Computed values

amorphous In-Ga-Zn oxide (In:Ga:Zn = 5:1:6), nearest metal to an H on metal at an O vacancy holding one H (charge +1)
functional: LAK on r2SCAN geometries
remark: such values missed their lab check, which had only other elements; a learned potential made the glass
site-averaged magnitude of C_Q for ¹¹⁵In (4 sites with In in that position): 301 MHz
lower end of the range of ¹¹⁵In C_Q magnitudes at 4 indium sites: 196 MHz
max abs(C_Q) for ¹¹⁵In over 4 sites where that atom is In: 426 MHz
¹¹⁵In C_Q magnitude std. dev. (1σ, 4 In sites): 110 MHz

amorphous InGaZnO4 of low density (5.53 g/cm³), metal with a share of the trapped electrons at interstitial H (charge -1; with two electrons trapped on metals)
functional: LAK on r2SCAN geometries
remark: such values missed their lab check, which had only other elements; a learned potential made the glass; some sites may ionize in a larger cell; some sites aren't minima in HSE06; most sites include a lasting rearrangement of the glass; most sites are probably less stable than at charge +1
site-averaged magnitude of C_Q for ¹¹⁵In (38 sites with In in that position): 274 MHz
lower end of the range of ¹¹⁵In C_Q magnitudes at 38 indium sites: 112 MHz
max abs(C_Q) for ¹¹⁵In over 38 sites where that atom is In: 575 MHz
¹¹⁵In C_Q magnitude std. dev. (1σ, 38 In sites): 98 MHz
mean magnitude of the ¹¹⁵In quadrupolar coupling constant C_Q over the 10 sites coordinated by 3 O: 313 MHz
mean magnitude of the ¹¹⁵In quadrupolar coupling constant C_Q over the 22 sites coordinated by 4 O: 258 MHz